rev-vdW-DF2 predicts that the formation of 2 H* from surface-bound H2 on the (110) facet of Mo with 2.3 Cp rings per nm² already adsorbed (1.75 nm² cell) (remark: not checked against measurements; an adsorbed state may be short-lived) has a surface reaction energy ΔE, each adsorbate in its own cell of -0.94 eV.